ZrO2:Mg (3.12 cat%) in the monoclinic P21/c phase with compensating V_O on 1.56% of sites, clamped to the polar phase's (111) plane at +1% biaxial strain, in its own lowest orientation, one quasi-random Zr31MgO63 cell / DFT-LDA (remark: not checked against measurements; the monoclinic phase is strongly distorted) / shortest edge of the pseudocubic cell 4.907 Å / middle edge of the pseudocubic cell 5.051 Å / longest edge of the pseudocubic cell 5.259 Å
non-polar orthorhombic (Pbcn) HfO2 with Lu on 6.25% of the cation sites and compensating vacancies on 1.56% of the O sites, stress-free, one quasi-random Hf30Lu2O63 cell / GGA-PBEsol (remark: not checked against measurements) / shortest edge of the pseudocubic cell 4.949 Å / middle edge of the pseudocubic cell 5.195 Å / longest edge of the pseudocubic cell 5.658 Å
HfO2:Sr (3.12 cat%) in the monoclinic P21/c phase with compensating V_O on 1.56% of sites, stress-free, one quasi-random Hf31SrO63 cell / DFT-LDA (remark: not checked against measurements) / shortest edge of the pseudocubic cell 5.059 Å / middle edge of the pseudocubic cell 5.155 Å / longest edge of the pseudocubic cell 5.227 Å
P42/nmc-phase Hf0.5Zr0.5O2 whose cation sites are 6.25% Sr and whose O sites are 3.12% vacant, the vacancies compensating the dopant, stress-free, one quasi-random Hf15Zr15Sr2O62 cell / GGA-PBEsol (remark: not checked against measurements; the tetragonal cell is distorted, and is tetragonal only on average) / shortest edge of the pseudocubic cell 5.101 Å / middle edge of the pseudocubic cell 5.114 Å / longest edge of the pseudocubic cell 5.159 Å
Sr-substituted polar orthorhombic ZrO2 with Sr on 3.12% of cation sites and 1.56% of the O sites vacant to compensate it, clamped to the polar phase's (001) plane at +1% biaxial strain, in its own lowest orientation, one quasi-random Zr31SrO63 cell / r2SCAN meta-GGA (remark: not checked against measurements) / shortest edge of the pseudocubic cell 5.057 Å / middle edge of the pseudocubic cell 5.128 Å / longest edge of the pseudocubic cell 5.350 Å
HfO2 in the monoclinic P21/c phase, La substituting on 6.25% of cation sites and F on 3.12% of anion sites, stress-free, one quasi-random Hf30La2O62F2 cell / DFT-LDA (remark: not checked against measurements) / shortest edge of the pseudocubic cell 5.105 Å / middle edge of the pseudocubic cell 5.171 Å / longest edge of the pseudocubic cell 5.250 Å
Al-doped antipolar orthorhombic Pbca ZrO2 with 6.25% Al on the cation sites and 1.56% charge-compensating O vacancies on the O sites, clamped to the polar phase's (111) plane at +1% biaxial strain, in its own lowest orientation, one quasi-random Zr30Al2O63 cell / DFT-LDA (remark: not checked against measurements) / shortest edge of the pseudocubic cell 5.019 Å / middle edge of the pseudocubic cell 5.042 Å / longest edge of the pseudocubic cell 5.203 Å
tetragonal P42/nmc ZrO2 with Ti substituting 12.5% of the cations, stress-free, one quasi-random Zr28Ti4O64 cell / DFT-LDA (remark: not checked against measurements) / shortest edge of the pseudocubic cell 5.002 Å / middle edge of the pseudocubic cell 5.018 Å / longest edge of the pseudocubic cell 5.141 Å
monoclinic HfO2 (space group P21/c) with silicon at a cation fraction of 12.5% filling one adjacent cation plane after another, the planes being normal to the polar phase's a axis, stress-free, Hf28Si4O64 cell / r2SCAN meta-GGA (remark: not checked against measurements) / shortest edge of the pseudocubic cell 5.073 Å / middle edge of the pseudocubic cell 5.122 Å / longest edge of the pseudocubic cell 5.298 Å
P42/nmc-phase ZrO2 whose cation sites are 6.25% Y and whose O sites are 1.56% vacant, the vacancies compensating the dopant, stress-free, one quasi-random Zr30Y2O63 cell / r2SCAN meta-GGA / shortest edge of the pseudocubic cell 5.108 Å / middle edge of the pseudocubic cell 5.114 Å / longest edge of the pseudocubic cell 5.206 Å
P42/nmc-phase Hf0.5Zr0.5O2 whose cation sites are 6.25% Gd and whose O sites are 1.56% vacant, the vacancies compensating the dopant, clamped to the polar phase's (001) plane at 0% biaxial strain, in its own lowest orientation, one quasi-random Hf15Zr15Gd2O63 cell / r2SCAN+rVV10 (remark: not checked against measurements) / shortest edge of the pseudocubic cell 5.058 Å / middle edge of the pseudocubic cell 5.098 Å / longest edge of the pseudocubic cell 5.269 Å
nonpolar orthorhombic Pbcn polymorph of HfO2 at an Dy cation fraction of 6.25% and a compensating O-vacancy site fraction of 1.56%, stress-free, one quasi-random Hf30Dy2O63 cell / r2SCAN meta-GGA (remark: not checked against measurements) / shortest edge of the pseudocubic cell 4.947 Å / middle edge of the pseudocubic cell 5.232 Å / longest edge of the pseudocubic cell 5.712 Å
nonpolar orthorhombic Pbcn polymorph of HfO2 at an Pb cation fraction of 3.12% and a compensating O-vacancy site fraction of 1.56%, stress-free, one quasi-random Hf31PbO63 cell / GGA-PBEsol (remark: not checked against measurements) / shortest edge of the pseudocubic cell 4.914 Å / middle edge of the pseudocubic cell 5.207 Å / longest edge of the pseudocubic cell 5.710 Å
P42/nmc-phase ZrO2 whose cation sites are 6.25% Ni and whose O sites are 3.12% vacant, the vacancies compensating the dopant, stress-free, one quasi-random Zr30Ni2O62 cell / GGA-PBEsol (remark: not checked against measurements) / shortest edge of the pseudocubic cell 5.059 Å / middle edge of the pseudocubic cell 5.068 Å / longest edge of the pseudocubic cell 5.147 Å
tetragonal-phase ZrO2 with space group P42/nmc, clamped to the polar phase's (001) plane at -3% biaxial strain, in its own lowest orientation / r2SCAN meta-GGA (remark: not checked against measurements) / shortest edge of the pseudocubic cell 4.920 Å / middle edge of the pseudocubic cell 5.127 Å / longest edge of the pseudocubic cell 5.269 Å
Hf0.5Zr0.5O2:Ni (9.38 cat%) in the monoclinic P21/c phase with compensating V_O on 4.69% of sites, stress-free, one quasi-random Zr15Hf14Ni3O61 cell / DFT-LDA (remark: not checked against measurements) / shortest edge of the pseudocubic cell 5.076 Å / middle edge of the pseudocubic cell 5.115 Å / longest edge of the pseudocubic cell 5.243 Å
Hf0.5Zr0.5O2:Ho (6.25 cat%) in the monoclinic P21/c phase with compensating V_O on 1.56% of sites, stress-free, one quasi-random Hf15Zr15Ho2O63 cell / r2SCAN meta-GGA (remark: not checked against measurements) / shortest edge of the pseudocubic cell 5.167 Å / middle edge of the pseudocubic cell 5.209 Å / longest edge of the pseudocubic cell 5.336 Å
Hf0.5Zr0.5O2:La (6.25 cat%) in the monoclinic P21/c phase with compensating V_O on 1.56% of sites, clamped to the polar phase's (001) plane at -3% biaxial strain, in its own lowest orientation, one quasi-random Hf15Zr15La2O63 cell / GGA-PBEsol (remark: not checked against measurements) / shortest edge of the pseudocubic cell 4.908 Å / middle edge of the pseudocubic cell 5.113 Å / longest edge of the pseudocubic cell 5.409 Å
P42/nmc-phase HfO2 whose cation sites are 18.8% La and whose O sites are 4.69% vacant, the vacancies compensating the dopant, stress-free, one quasi-random Hf26La6O61 cell / r2SCAN meta-GGA (remark: not checked against measurements; the tetragonal cell is distorted, and is tetragonal only on average) / shortest edge of the pseudocubic cell 5.176 Å / middle edge of the pseudocubic cell 5.193 Å / longest edge of the pseudocubic cell 5.245 Å
P42/nmc-phase HfO2 whose cation sites are 6.25% In and whose O sites are 1.56% vacant, the vacancies compensating the dopant, clamped to the polar phase's (111) plane at -2% biaxial strain, in its own lowest orientation, one quasi-random Hf30In2O63 cell / r2SCAN+rVV10 (remark: not checked against measurements; the tetragonal cell is distorted, and is tetragonal only on average) / shortest edge of the pseudocubic cell 5.110 Å / middle edge of the pseudocubic cell 5.113 Å / longest edge of the pseudocubic cell 5.247 Å
monoclinic (P21/c) HfO2 with Ti on 6.25% of the cation sites, clamped to the polar phase's (111) plane at +3% biaxial strain, in its own lowest orientation, one quasi-random Hf30Ti2O64 cell / DFT-LDA (remark: not checked against measurements) / shortest edge of the pseudocubic cell 4.891 Å / middle edge of the pseudocubic cell 5.060 Å / longest edge of the pseudocubic cell 5.265 Å
oxygen-deficient m-Hf0.5Zr0.5O2, S.G. P21/c, 1.56% of the oxygen sublattice vacant without charge compensation, clamped to the polar phase's (001) plane at +2% biaxial strain, in its own lowest orientation, one quasi-random Hf16Zr16O63 cell / GGA-PBEsol (remark: not checked against measurements) / shortest edge of the pseudocubic cell 5.130 Å / middle edge of the pseudocubic cell 5.135 Å / longest edge of the pseudocubic cell 5.345 Å
tetragonal-phase ZrO2 (P42/nmc) with substitutional nitrogen on 3.12% of the anion sublattice and 1.56% of oxygen sites left empty as compensating vacancies, clamped to the polar phase's (111) plane at 0% biaxial strain, in its own lowest orientation, Zr32O61N2 cell / r2SCAN+rVV10 (remark: not checked against measurements) / shortest edge of the pseudocubic cell 5.092 Å / middle edge of the pseudocubic cell 5.094 Å / longest edge of the pseudocubic cell 5.189 Å
tetragonal (P42/nmc) ZrO2 with Sc on 6.25% of the cation sites and compensating vacancies on 1.56% of the O sites, clamped to the polar phase's (001) plane at -2% biaxial strain, in its own lowest orientation, one quasi-random Zr30Sc2O63 cell / r2SCAN+rVV10 (remark: not checked against measurements) / shortest edge of the pseudocubic cell 4.959 Å / middle edge of the pseudocubic cell 5.114 Å / longest edge of the pseudocubic cell 5.155 Å